First-principles data

| formula | space group | system | experimental value | method | result |
|---|---|---|---|---|---|
| WSSe | P-6m2, hexagonal | N_{Se} defect, substituted fraction x = 1/8 | - | PBE+D3(BJ) | substitution energy 0.89 eV |
| 1T-TiSe2 | - | 2D sheet, 3 monolayers | - | PBE | mean density of states in a window of roughly ±0.2 eV centred on EF 0.286 states/eV per atom |
| GaAs(110) surface | - | thickness t = 10.2 Å | surface energy = 0.76 J/m² (single crystal, (110) face, double cantilever beam) | PET-OMAD-S (machine-learned potential) | E_surf 0.65 J m-2 |
| ZrNBr | Pmmn, orthorhombic | 2D sheet, 1-layer slab | - | HSE06@PBE | electron affinity (EA) 3.91 eV |
| RbGeCl3(100) surface | P21/m, monoclinic | thickness t = 5.5 Å | - | PBEsol | E_surf 0.10 J m-2 |
| Nb3CP2 | R32 | neutral C-on-P antisite, 24-atom cell | - | PBEsol | mean density of states in a window of roughly ±0.4 eV centred on EF 0.633 states/eV per atom |
| Sn3S2Se4 | P3m1, trigonal | - | - | PBE+D3(BJ) | calculated largest gap near EF 0.612 eV; calculated occupied-unoccupied gap 0.612 eV |
| TiRh(11-20) surface | P-6m2, hexagonal | thickness t = 8.6 Å | - | PBEsol | vacuum work function 3.96 eV |